Calculated properties

Within RPBE//rev-vdW-DF2, the reaction Mo((CH3)3CN)2Cl* → Mo((CH3)3CN)2* + Cl* on Mo(110) (remark: the barrier may be too low, as DFT didn't follow the whole path) is found to have an activation barrier from the adsorbed reactant of 0.58 eV.
the elementary step B2* → 2B* on the Ru(0001) surface was studied in r2SCAN+rVV10//rev-vdW-DF2 (remark: the same calculation in rev-vdW-DF2 missed its lab check), where its activation barrier from the adsorbed reactant equals 0.68 eV.
Within RPBE//rev-vdW-DF2, Rh(acac)3* decomposition to Rh(acac)2* and acac* over Rh(111) (acac: acetylacetonate) (remark: only an estimate, as no saddle converged; the reactant is unbound in this method, so this means little) is found to have an activation barrier from the adsorbed reactant of 0.83 eV.
the surface reaction SiN(ads) → N(ads) + Si(ads) on Si-terminated t-MoSi2(112), t = tetragonal was studied in optB88-vdW//rev-vdW-DF2 (remark: the same calculation in rev-vdW-DF2 missed its lab check; the surface itself rearranges; the saddle has no imaginary mode on a rigid slab), where its activation barrier from the adsorbed reactant equals 0.63 eV.
Within r2SCAN+rVV10//rev-vdW-DF2, the fragmentation of a C6 chain adsorbed on Ir(111) into 2 surface-bound CCC species (chain-C6: a chain of bare carbon atoms) (remark: the same calculation in rev-vdW-DF2 missed its lab check) is found to have an activation barrier from the adsorbed reactant of 2.04 eV.